ScBiS₂ in R3̄m
functional: r2SCAN+rVV10
K0: 68 GPa

double perovskite OsLa₂LiO₆
functional: r²SCAN
MFP below which phonons contribute 50% of κ_lat at 300 K (r²SCAN, BTE): 38.2 nm
four-phonon scattering rate of heat-carrying phonons normalized to their total rate at 300 K (Boltzmann equation, r2SCAN functional): 5.0 %

ordered Cd₀.₂Zn₀.₈O in I4̄m2
functional: r²SCAN
clamped-ion dielectric permittivity ε(∞): 5.18
minimum optical phonon frequency at q = 0: 57 cm-1
maximum zone-center phonon frequency with LO-TO splitting: 545 cm-1
average polar-mode frequency ⟨ω⟩: 253 cm-1

SnCdCs₂Te₄ in I4̄2m
functional: r²SCAN
K0: 16 GPa

xenotime-type DyAsO₄
functional: r2SCANh
remark: 4f levels left out
computed bandgap energy: 5.9 eV

ternary skutterudite Ge₃Ir₂Se₃ in R3̄
functional: r²SCAN
formation energy from the elements: -0.5 eV per atom

Zn₄La in Cmcm
functional: r²SCAN
density ρ: 6.96 g cm⁻³
formation energy ΔEcp relative to the most competing phases: -15 meV/atom
E_coh per atom: 2.33 eV per atom
density of states at the Fermi level: 0.51 per eV per atom

In2AlSb3 in I-4m2, temperature: 300
functional: Boltzmann equation in PET-MAD, on a structure that the potential relaxed and DFT didn't
direction-averaged lattice thermal conductivity at 300 K from the phonon BTE with a machine-learning interatomic potential: 11.06 W m⁻¹ K⁻¹
BTE-calculated κ_latt in the direction of easiest heat flow at 300 K (ML interatomic potential): 12.26 W m⁻¹ K⁻¹
lattice contribution to the thermal conductivity at 300 K, minimized over direction (Boltzmann equation, ML interatomic potential): 8.66 W m⁻¹ K⁻¹
highest-to-lowest directional ratio of lattice thermal conductivity κl at 300 K obtained by solving the BTE with a machine learning potential (MLP): 1.42
isotopically pure mean κL at 300 K (MLIP, BTE): 11.12 W m⁻¹ K⁻¹
mean relative phonon linewidth at 300 K (BTE, machine-learning potential): 0.81 %

In₃Cd₃Sc₂ in Pmmm
functional: r²SCAN
shear modulus: 39 GPa
Young's modulus E: 98 GPa

V₂CuCaO₇ in P2/c
functional: r2SCAN+U
computed bandgap energy: 2.2 eV

CuTb₂KSe₄ in Cmcm
functional: r²SCAN
scattering efficiency S of the strongest band at Raman shifts above 50 cm⁻¹: 444.3 10⁻⁹ per cm and steradian
total Raman scattering efficiency above 50 cm⁻¹ (excluding LO modes): 2070.2 10⁻⁹ per cm and steradian
integrated intensity of the strongest Raman mode normalized to the total spectral area: 21 %
frequency of the highest optical mode at q = 0 neglecting LO–TO splitting: 209 cm-1

2H-WSe₂ in P6₃/mmc
functional: HSE06, with r2SCAN's spin-orbit correction
computed band gap energy Eg of the photodiode material: 1.42 eV

PtSiSb in Pbca
functional: HSE06 with spin-orbit coupling where it matters, at 300 K
electron density-of-states effective mass (HSE06): 1.13 m_0

TlTcO3 in Pm-3m
functional: r²SCAN
C* (CIE L*C*h): 25
CIE L*: 62
a* (redness/greenness): 19
b* color value (+ yellow, − blue): 16
lowest principal plasma energy: 2.45 eV
Ep,mid/Ep,max of the three principal plasma energies: 0.57

SnCa₂O₄ in Pbam, temperature: 300, mass of: Sn, mass: 40.0
functional: Boltzmann equation in r2SCAN, with Sn's mass set to 40
directionally averaged κL at 300 K from the r2SCAN phonon BTE with one element's mass altered: 12.02 W m⁻¹ K⁻¹
r2SCAN Boltzmann-transport lattice thermal conductivity κl along the best-conducting direction at 300 K after mass substitution on one element: 17.27 W m⁻¹ K⁻¹
κ_lat along the lowest-conductivity axis (T = 300 K, BTE, r²SCAN, mass of one atomic species changed): 9.37 W m⁻¹ K⁻¹
κL,max/κL,min at 300 K (r²SCAN, BTE, mass of one element modified): 1.84
mean phonon thermal conductivity of the isotopically pure crystal at 300 K from the Boltzmann transport equation in r2SCAN, with the mass of one element altered: 12.20 W m⁻¹ K⁻¹
average frequency-normalised phonon broadening at 300 K from Boltzmann transport in r2SCAN with a modified mass for one element: 1.26 %

Rh₂CeSi in Cmcm
functional: r²SCAN
density ρ: 8.51 g cm⁻³
formation energy ΔEcp relative to the most competing phases: -26 meV/atom
E_coh per atom: 5.94 eV per atom
density of states at the Fermi level: 0.99 per eV per atom